DFT results

FePSe3 in R-3, 2D sheet, 2 layers by PBE+D3(BJ) (remark: doubtful) → electron affinity 4.72 eV
(100)-oriented ZrO2 surface in P4_2/nmc, 5.4 Å film by revPBE → electron affinity 2.14 eV; vs observed: ZrO2 (phase not stated): electron affinity 2.07 eV
Hf4ZrS10 in C2/m, sheet, 1 layer by PBE+D3(BJ) → electron affinity 5.19 eV
(110)-oriented In2PAs surface in I-42d, 4.3 Å film by optB88-vdW → electron affinity 3.54 eV